Computed values

Fe$_{2}$PtPd(1 1 0) surface (space group Pmmm), d$_{slab}$ = 8.7 Å; DFT (PBEsol) (remark: doubtful); spin polarization near E$_{F}$: -55.35 %
YNbSe$_{6}$, freestanding sheet; DFT (PBE); electronic density of states near the Fermi level (within about 0.4 eV): 0.319 states/eV per atom
W2MoS3Se3, I substituting for Se (site 3 of 3) in a sheet, 16.7% I; DFT-LDA (remark: doubtful); work function φ: 3.96 eV
Sc$_{2}$GaAlN$_{4}$(1 1 0) surface (space group P4/mmm), d$_{slab}$ = 6.5 Å; SCAN (remark: doubtful: it includes the strain energy of another functional's geometry); surface energy γ: 1.10 J m⁻²